First-principles data

Compound & Space group & Functional & Hole mass along the b-axis [m_e] & Hole effective mass along the c axis [m_e] & Effective hole mass m$_h$ along the reciprocal axis a* [m_e] \\
\hline
Sr2MgMoO6 & C2/m & r²SCAN & 1.6 & 1.7 & 6.9 \\